When LiNbO3-type lithium metatantalate (+1.5% strain along the [11-20] axis, no transverse cell relaxation) is calculated with HSE06@PBE, the calculated smallest direct gap is 5.584 eV. Experimentally, unstrained LiTaO3 (R3c) has a smallest direct gap of 4.9 eV (298 K).

When HfZrTiGeO8 [I-4] (+1.5% uniaxial strain along [001], other dimensions held) is calculated with PET-MAD-S 1.6 (machine-learned potential), the energy relative to the unstrained cell is 2.502 meV/atom and the uniaxial stress, positive in tension is 4.813 GPa.

When DyTlSeTe [R3m] is calculated with MACE-MPA-0 (machine-learned potential), the lowest optical phonon at the zone centre (negative if imaginary) is 37.87 cm⁻¹.

We ran PBE+U on CaNiC2O6 [R-3] and found that its net moment is 0.2 μB per atom.

We ran GGA-PBE on TiMoCr$_2$C$_2$ [P4mm] (remark: doubtful: it includes the strain energy of another functional's geometry) and found that its energy of formation is -0.3 eV per atom.

We ran WC on ordered Ba$_{0.5}$Sr$_{0.5}$ZrO$_3$ [P4/mmm] (P = 8 GPa) and found that its calculated smallest direct gap is 3.478 eV.

When ZnSc$_2$O$_4$ spinel is calculated with GGA-PBEsol, the density is 4.434 g/cm³, the mean distance to the nearest neighbour is 2.039 Å, the lattice constant a is 8.693 Å and the mean distance from the Sc site to its 6 nearest neighbours is 2.100 Å.

We ran SevenNet-0 (machine-learned potential) on KGeI$_2$Br [P4/mmm] (remark: without LO-TO splitting) and found that its top optical phonon is 64 cm⁻¹.